With HSEsol, we obtain for Pt2Ni8Ga [C2/m] a net magnetization of 0.6 μB per atom.
With DFT-HSE06, we obtain for the (101) surface of Fe8Sn [I4/mmm] (12.9 Å film) a net magnetization of 2.6 μB per atom.
Calculations on Cr4AgZnSe8 [F-43m] with DFT-PBEsol yield a net magnetization of 0.8 μB per atom.
Calculations on the V2FePt3 (010) surface [Cmmm] (5.7 Å slab) with DFT-r2SCAN (remark: not the ground state) yield a net magnetization of 1.1 μB per atom.
With DFT (LDA), we obtain for the ScCoFeGe2 (100) surface [I-4m2] (3.9 Å slab) a net magnetization of 0.4 μB per atom.
With DFT (LDA), we obtain for RuFeRhGa [F-43m] a net magnetization of 1.0 μB per atom.
With DFT (LDA), we obtain for the TiAu3Zn2 (110) surface [P4/mmm] (10.8 Å slab) a net magnetization of 0.1 μB per atom.
Calculations on NbNiSi2 [P4/nmm] with DFT-PBEsol yield a net magnetization of 0.0 μB per atom.
Calculations on Li2NiO2 [P-3m1] with LDA (VWN) yield a net magnetization of 0.4 μB per atom.
With r²SCAN+rVV10, we obtain for the CrSnO4 (100) surface [I-4m2] (5.7 Å slab) a net magnetization of 0.3 μB per atom.
With DFT-PBEsol, we obtain for the Ruddlesden–Popper NaPrTiO4 (100) surface (7.4 Å slab) a net magnetization of 0.3 μB per atom.
Calculations on a (001) thin film of HfTi2VO8 (~10 Å thick, indexed on the ordered crystal's axes) with DFT-HSE06 yield a net magnetization of 0.1 μB per atom.
Calculations on the TiMnIrGe (110) surface [F-43m] (4.2 Å slab) with DFT-PBEsol (remark: doubtful) yield a net magnetization of 0.4 μB per atom.
Calculations on the CsVS3 (100) surface [P-1] (10.3 Å slab) with DFT-r2SCAN yield a net magnetization of 0.2 μB per atom.
Calculations on the Ta2Fe3Co (10-10) surface [P63/mmc] (4.1 Å slab) with HSE03 yield a net magnetization of 1.6 μB per atom.
With r²SCAN+rVV10, we obtain for an atomically thin sheet of VSnPt2Se8 [C2/m] (1 layer thick) a net magnetization of 0.1 μB per atom.
With DFT-r2SCAN, we obtain for the FeCo3Pd2 (11-20) surface [P3m1] (3.9 Å slab) a net magnetization of 1.7 μB per atom.
With r²SCAN+rVV10, we obtain for the Ti4Fe5Ga (110) surface [P4/mmm] (8.2 Å slab) (remark: doubtful) a net magnetization of 0.5 μB per atom.
Calculations on TaMnPt2 [I4/mmm] with DFT-r2SCAN yield a net magnetization of 0.8 μB per atom.
With mBEEF, we obtain for the CrIr3 (111) surface [Pm-3m] (8.7 Å slab) a net magnetization of 0.4 μB per atom.
Calculations on the ScIrCoSn (110) surface [F-43m] (4.4 Å slab) with r²SCAN+rVV10 yield a net magnetization of 0.2 μB per atom.
With DFT-HSE06, we obtain for the anti-ThCr2Si2-type Gd2BiO2 (100) surface (5.8 Å slab) a net magnetization of 2.8 μB per atom.
Calculations on LaFe2Si [R-3m] with PBEsol+SOC yield a net magnetization of 0.7 μB per atom.
With HSEsol, we obtain for the (110) surface of Rb2NaNiF6 [Fm-3m] (11.8 Å film) a net magnetization of 0.1 μB per atom.
Calculations on the alpha″-Fe8N (101) surface (4.1 Å slab) with DFT-r2SCAN yield a net magnetization of 2.6 μB per atom.
Calculations on Rh3Ni [I4/mmm] with DFT-r2SCAN yield a net magnetization of 0.5 μB per atom.
Calculations on the LaCrSe3 (010) surface [Pnma] (3.9 Å slab) with SOGGA yield a net magnetization of 0.6 μB per atom.
Calculations on the Fe5Co6Al (001) surface [Immm] (6.0 Å slab) with DFT-HSE06 yield a net magnetization of 2.1 μB per atom.
With DFT-r2SCAN, we obtain for CrSCl [Pmmn] a net magnetization of 1.0 μB per atom.
With PBEsol+U, we obtain for Pu4SO3F4 [I-42m] a net magnetization of 1.7 μB per atom.
With DFT-HSE06, we obtain for the (10-10) surface of Co5Pd [P-3m1] (4.4 Å film) (remark: doubtful: the cells may be in different spin or electronic states, so their differences needn't come from the stated change) a net magnetization of 1.7 μB per atom.
Calculations on the VMnFeAl (110) surface [F-43m] (8.0 Å slab) with DFT-r2SCAN (remark: doubtful) yield a net magnetization of 0.9 μB per atom.